DFT results

crystal; symmetry; system; method; quadrupole coupling eQVzz/h of ¹⁷O [MHz]; net spin on the atom (in its Voronoi cell) [electrons]
HfZrO4; Pc; La on Zr's site next to Ti on Hf's site, polar orthorhombic phase, Hf and Zr in alternate (001) planes, charge -2, spin 1/2, about C1 symmetry, nucleus: O with 1 Ti at 2.10 Å, 2 Zr at 2.13 to 2.26 Å and 1 Hf at 2.21 Å, 2.1 Å from the atom with the most spin; r2SCAN on HSE06 geometries; -1.27; 0.014